First-principles data

When rhombohedral CuAg3Cl4 in R-3m, No. 166 is calculated with GFN1-xTB (tight binding) (remark: without LO-TO splitting), the top zone-centre optical mode is 240 cm^-1.
When cubic CaLiF3 in Pm-3m, No. 221 is calculated with r2SCAN (remark: without LO-TO splitting), the top zone-centre optical mode is 591 cm^-1.
When Sr2HfSnO6 in I4/m is calculated with WC (remark: without LO-TO splitting), the top zone-centre optical mode is 793 cm^-1.
When tetragonal Ga2LuLaO6 in P4/mmm, No. 123 is calculated with PBE (remark: without LO-TO splitting), the top zone-centre optical mode is 768 cm^-1.
We ran PBEsol on CdZn2S2Se in I-4m2 (+2% uniaxial strain along [100]) (remark: without LO-TO splitting) and found that its top zone-centre optical mode is 302 cm^-1.
We ran optB88-vdW on fluorite-type CoSi2 (remark: without LO-TO splitting) and found that its top zone-centre optical mode is 316 cm^-1.
When Al4SbPAs2 in Pm (-3% biaxial strain in the (001) plane) is calculated with r2SCAN (remark: without LO-TO splitting), the top zone-centre optical mode is 421 cm^-1.
We ran PET-OMat-S (machine-learned potential) on orthorhombic CuScSTe in Pmm2, No. 25 (remark: without LO-TO splitting) and found that its top zone-centre optical mode is 377 cm^-1.
When tetragonal YMgKN2 in P-4m2, No. 115 is calculated with MACE-MPA-0 (machine-learned potential) (remark: without LO-TO splitting), the top zone-centre optical mode is 460 cm^-1.
We ran PBEsol on tetragonal AlInO3 in I4/mcm, No. 140 (remark: without LO-TO splitting) and found that its top zone-centre optical mode is 880 cm^-1.
When trigonal Cd2STe in P3m1, No. 156 is calculated with Stillinger-Weber (force field) (remark: without LO-TO splitting), the top zone-centre optical mode is 347 cm^-1.
When trigonal TaSi3C4 in P3m1, No. 156 is calculated with PBE (remark: without LO-TO splitting), the top zone-centre optical mode is 822 cm^-1.